Bi₄MoWO₁₂ [Cm, no. 8] was studied in HSE06 (remark: doubtful: it includes the strain energy of another functional's geometry), where its energy of mixing from Bi2WO6 and Bi2MoO6 in the C2/m structure equals -0.244 meV/atom.
Nb₂BGe [P6₃/mmc, no. 194] was studied in r2SCAN (remark: doubtful), where its density of states within about 0.4 eV of the Fermi level equals 0.456 states/eV per atom.
Within r2SCAN+SOC, a neutral Ag antisite on the In site in SrAgIn₂ [Cmcm, no. 63] (32-atom cell, from the pure elements) (remark: doubtful: it includes the strain energy of another functional's geometry) is found to have a formation energy of 0.56 eV.
A (001) slab of PtAu₅Cu₆ [Immm, no. 71] (17.7 Å film) was studied in HSE06, where its calculated band gap equals 0.00 eV.
Ti₄Co₃Ni [Amm2, no. 38] was studied in SevenNet-0 (machine-learned potential) (remark: doubtful: the cell and its end members may not have kept one structure), where its energy of mixing from TiCo and TiNi in the Cmcm structure equals 7.235 meV/atom.
Within LDA, a sheet of ZrTeHI [R3m] (4 layers) is found to have a cleavage energy of 0.36 J/m2.
Hf₂ZrNi [P4/mmm, no. 123] was studied in HISS, where its density of states within about 0.4 eV of the Fermi level equals 0.771 states/eV per atom.
A substitutional Zn impurity at the Pd site (4-fold site) in LaPd₂Al₂ [P4/nmm, no. 129] (1 in 16) was studied in HSE06 (remark: doubtful: it includes the strain energy of another functional's geometry), where its substitution energy equals 1.29 eV.
Within optPBE-vdW, the (110) surface of W5As4 [I4/m] (13.6 Å film) is found to have a density of states within about 0.2 eV of the Fermi level of 0.586 states/eV per atom.
Within r2SCAN, LaCrB4 [Cmmm] is found to have a lattice constant a of 7.737 Å, a lattice constant b of 9.502 Å, a lattice constant c of 3.579 Å, a density of 5.911 g/cm³, a mean distance to the nearest neighbour of 1.990 Å and a mean distance from Cr to its 11 nearest neighbours of 2.318 Å.
Within PBEsol, CdZn₄S₂Se₃ [Imm2, no. 44] is found to have a hole mass (harmonic mean over directions) of 0.274 m_e, a shear modulus (Hill average) of 26.83 GPa, a Young's modulus (Hill average) of 71.00 GPa, a Poisson's ratio (Hill average) of 0.323 and a longitudinal speed of sound in a polycrystal of 4.498 km/s.
Within HSE06, a (11-20) slab of BaZnSi [P6₃/mmc, no. 194] (4.3 Å film) (remark: doubtful: it includes the strain energy of another functional's geometry) is found to have a surface energy of 0.69 J/m2.